{"formula": "In5GaN5As", "sg": "P3m1", "xc": "PET-OMAD-S (machine-learned potential)", "lowest optical phonon frequency at Γ (imaginary shown as negative) [cm^-1]": 26.60}
{"formula": "CdBe2S3", "sg": "Cc", "case": "on the lattice of MgBe2S3", "xc": "GGA-PBEsol", "optical absorption threshold at 10 per micron [eV]": 3.760, "spectral reflectance at 589 nm [%]": 20.43, "optical constant n at 589 nm": 2.650, "extinction coefficient at 589 nm": 0.000, "optical constant n at 193 nm": 3.013, "extinction coefficient at 193 nm": 2.157}